First-principles data

According to HSE06, a nearest-neighbor Hf_Al–La_Al pair in corundum (Al2O3) (most stable configuration of each charge state) (remark: the supercell may bias an open shell's anisotropy; not checked against measurements) has a rate of change of the formation energy with equibiaxial tensile strain in (001), charge -1, Fermi level at the top of the valence band of -1018 meV/%, a lowest slope of formation energy vs. tensile strain among defect orientations, uniaxial stress along [100], charge -1, Fermi level at the valence band maximum of -398 meV/% and a maximum strain derivative of the defect formation energy over orientations, uniaxial tension along [100], charge state -1, Fermi level at the VBM of -334 meV/%. According to HSE06, Nb on Hf's site next to interstitial F in monoclinic HfO2 (P21/c) (in its lowest form at each charge) (remark: the supercell may bias an open shell's anisotropy; not checked against measurements) has a rate of change of the formation energy with equibiaxial tensile strain in (001), charge -1, Fermi level at the top of the valence band of 6 meV/% and a dE^f/dε under [100] uniaxial tension, charge state -1, E_F = E_V of -8 meV/%. According to DD-r2SCAN, Mg on Si's site next to N on O's site in alpha-quartz SiO2 (P3221) (in its lowest form at each charge) (remark: the supercell may bias an open shell's anisotropy; not checked against measurements) has a formation energy sensitivity to equibiaxial tensile strain in the (001) plane for the defect with charge 0, ∂E_form/∂ε of 125 meV/%, a lowest slope of formation energy vs. tensile strain among defect orientations, uniaxial stress along [100], charge 0 of -85 meV/% and a maximum ∂E_form/∂ε over orientations, uniaxial tension along [100] with lateral relaxation, charge state 0 of 188 meV/%.